| formula | system | method | remark | result |
|---|---|---|---|---|
| amorphous Si₃N₄, surface groups: 4.3 NH₂/nm² + 4.3 NH/nm² | (cyclopentadienyl)tris(dimethylamido)hafnium adsorbed on a full inhibitor layer of pivalic acid (bound by tBuCOOH + NH2* → C5H9O2* + NH3; 3.4 per nm²), 1.16 nm² cell | transition-state theory on optB88-vdW//r2SCAN+rVV10 | not checked against measurements; one patch of a glass that a learned potential made; the slab has a lower form; with estimated vibrations | Arrhenius activation energy for molecular desorption (250 °C) 0.88 eV; log10 k_des (k_des in s⁻¹) for desorption of the intact molecule at 150 °C 8.6; log10 k_des (k_des in s⁻¹) for desorption of the intact molecule at 250 °C 10.6; log10 k_des (k_des in s⁻¹) for desorption of the intact molecule at 350 °C 12.0 |
| intermediate in the aqueous cleavage of the Si-H bond of Si(OH)-H on an edge of a ten-atom cage cut from silicon and capped with H, as on a (100) face (a cluster model of silicon) by HF2⁻ | 3 further explicit waters, etchant at 1 mol/L, associative path; at this point: adduct | B3LYP-D4/C-PCM | - | length of the Si–H bond to the leaving group 1.483 Å; Si-F bond length (entering group) 1.820 Å; ∠(new bond, bond to LG) 87 degrees |
| clean (110) surface of tungsten | reaction HBpin → B(pin)* + H* (HBpin = pinacolborane), 1.13 nm² cell | r2SCAN+rVV10 | - | net Bader charge of the reacting B atom at the TS 1.19 e; net Bader charge of the reacting H atom at the TS -0.35 e |
| fluorine substituting for oxygen in amorphous InGaZnO₄ generated with a cooling rate of 270 K/ps | at an O site originally bonded to Zn at 1.87 Å, Zn at 1.98 Å, In at 2.08 Å, In at 2.22 Å, Fermi level at the conduction band minimum, against ½F2 and ½O2 | DD-PBE0 | a learned potential made the glass; not checked against measurements; one site in one model | energy of formation for charge state +1 -0.09 eV |
| amorphous In2O3 | H atom (of a hydroxyl; nearest O at 0.997 and 1.66 Å; its O has In at 2.13 Å (which has 6 O), In at 2.29 Å (6 O), In at 2.36 Å (6 O)) at interstitial H (charge -1; as a hydroxyl; nearest metals In at 2.6 Å, In at 2.7 Å, In at 2.8 Å, In at 2.9 Å and In at 2.9 Å) | LAK on r2SCAN geometries | such values missed their lab check, which had only other elements; a learned potential made the glass; it may ionize in a larger cell; metals trap two of the electrons, and in HSE06 such forms are almost never as stable as charge +1; includes a lasting rearrangement of the glass | ²H C_Q 0.201 MHz; EFG asymmetry parameter η 0.06 |
| pristine aluminum (111) substrate | surface Al atom (bonded to 8 Al, and to F of the adsorbate; 0.2 Å above the adsorbate-free surface's top heavy atom; one of 2 alike) beside the adsorbed product of the step MoF6 → MoF5* + F*, coverage 0.91 per nm² | r2SCAN ΔSCF on r2SCAN+rVV10 geometries | its lab check passed, but had no case like this; the product may have lower forms | aluminum 2p3/2 electron binding energy below the Fermi level after calibration against a single experimental peak 73.18 eV; ΔBE(Al 2p3/2) vs. the substrate peak 0.53 eV; initial-state Al 2p3/2 chemical shift referenced to the substrate signal 0.42 eV; Al 2p3/2 final-state shift vs. the substrate line 0.11 eV |
| pristine iridium (111) substrate | Br atom (in Br2Si; bonded to Si, and to Ir of the surface) of reacted SiBr4 (split into Br2Si (on Ir) and 2 × Br (on Ir)), coverage 0.98 per nm² | r2SCAN on r2SCAN+rVV10 geometries | other products may be lower | Br Bader charge (ground state) -0.48 e; Br Bader charge (core-hole state, incl. hole charge) 0.00 e; increase in the adsorbate's Bader electron population with the core hole (an overestimate of the charge transfer) 0.82 |
| gaseous W(vinyl)F5 | name: pentafluoro(vinyl)tungsten | ωB97M-V//ωB97X-D3(BJ) | - | proportion of W 5d character in the extra electron's orbital in the optimised anion structure 64 %; proportion of F 2p character in the extra electron's orbital in the optimised anion structure 20 %; proportion of C 2p character in the extra electron's orbital in the optimised anion structure 11 %; fraction of the excess-electron orbital not spanned by the occupied free-atom shells at the anion equilibrium geometry 5 %; r.m.s. radius of the attached electron's orbital in the geometry-optimised anion 1.6 Å |